- 1T-Li₂NiO₂(0001) surface, 9.9 Å thick layer: MACE-MPA-0 (machine-learned potential) surface energy 0.54 J/m2